First-principles data

| Crystal | Symmetry | Method | Electron band mass [mₑ] |
|---|---|---|---|
| NaLaSn₂O₆ | P4/mmm | SCAN | 0.24 |